Simulation summary

Formula  Symmetry  Method  Result
CrP4O11  P2_1/c, monoclinic  r2SCAN+U  electron effective mass along the b axis 9.0 m₀; effective mass mn* for electrons 2° away from the a axis 14 m₀
Sr8P5Cl  I-4  r2SCAN+rVV10  electron effective mass in the ab plane 1.5 m₀; me*[001] 0.26 m₀
C8H12N6O7  P2_1, monoclinic  r2SCAN+rVV10  electron effective mass along the b axis 4.7 m₀
Tl2USnS4  P2/m  r2SCAN+rVV10  electron effective mass along the b axis 3.1 m₀; electron effective mass in a direction tilted 14 degrees from the c axis 21 m₀; mn* at 14° to the bc-plane normal 36 m₀
NaPuCl5  C2/c, monoclinic  r2SCAN+rVV10  electron effective mass in a direction tilted 5 degrees from the c axis 15 m₀; electron effective mass along the b axis 34 m₀
CaMg7Si8O24  P1, triclinic  r2SCAN  effective mass mn* for electrons 3° away from the a axis 0.43 m₀; effective electron mass along a direction 4° from [010] 0.46 m₀; conduction-band effective mass at 3° from the normal to the (001) plane 0.48 m₀
Al2TiI4Br4  C2/m, monoclinic  r2SCAN+U+rVV10  mn* at 2° to the bc-plane normal 15 m₀; electron effective mass along the b axis 42 m₀
Na2Tl3InBr6  C2/m  r2SCAN+rVV10  electron effective mass in a direction tilted 4 degrees from the c axis 0.37 m₀; electron effective mass along the b axis 0.38 m₀; mn* at 4° to the bc-plane normal 0.48 m₀
AgNbTeO6  P-31c, trigonal  r2SCAN  electron effective mass in the ab plane 0.52 m₀; me*[001] 6.1 m₀
Cs4TlBr5  I4, tetragonal  r2SCAN+rVV10  me*[001] 0.25 m₀
K2VBr2F4  Fmmm  r2SCAN+U  conduction-band effective mass along a 30 m₀; me*[001] 31 m₀
CsNaMg2Sb2  P4mm, tetragonal  r2SCAN+rVV10  electron effective mass in the ab plane 0.19 m₀; me*[001] 0.27 m₀
Eu2BN2I  R-3m  r2SCAN  electron effective mass in the ab plane 0.53 m₀; me*[001] 0.89 m₀
CsKLiCl3  Cmcm, orthorhombic  r2SCAN+rVV10  conduction-band effective mass along a 0.45 m₀; me*[001] 0.47 m₀; electron effective mass along the b axis 0.47 m₀
TlMgF5  C2/c, monoclinic  r2SCAN  electron effective mass in a direction tilted 5 degrees from the c axis 0.59 m₀; mn* at 5° to the bc-plane normal 0.66 m₀; electron effective mass along the b axis 0.69 m₀
Cs2ScGaS4  Fddd, orthorhombic  r2SCAN+rVV10  conduction-band effective mass along a 0.39 m₀; electron effective mass along the b axis 0.75 m₀; me*[001] 1.0 m₀
NiInF6  P-1, triclinic  r2SCAN+U  me* at 2° from [10−1] 3.2 m₀; me* at 12° from [111] 9.9 m₀
TiSe2O5  C2/c, monoclinic  r2SCAN+U+rVV10  mn* at 17° to the bc-plane normal 0.50 m₀; electron effective mass in a direction tilted 17 degrees from the c axis 4.2 m₀; electron effective mass along the b axis 7.6 m₀
NaTbSe2  R-3m, rhombohedral  r2SCAN+rVV10  electron effective mass in the ab plane 0.44 m₀; me*[001] 0.65 m₀
Sr2H2Po  I4/mmm, tetragonal  r2SCAN  electron effective mass in the ab plane 0.45 m₀; me*[001] 0.28 m₀
BeGeAsP  Cc  r2SCAN  effective mass mn* for electrons 15° away from the a axis 0.30 m₀; electron effective mass along the b axis 0.33 m₀; conduction-band effective mass at 15° from the normal to the (001) plane 0.66 m₀
AsSeS  P2_1, monoclinic  r2SCAN+rVV10  conduction-band effective mass along the bc-plane normal 0.69 m₀; me*[001] 0.88 m₀; electron effective mass along the b axis 1.2 m₀
GeNb2O6  R3m, rhombohedral  r2SCAN  electron effective mass in the ab plane 2.3 m₀
Cs2ThSe3  C2/m  r2SCAN+rVV10  mn* at 2° to the bc-plane normal 0.95 m₀; electron effective mass along the b axis 0.98 m₀; electron effective mass in a direction tilted 2 degrees from the c axis 1.4 m₀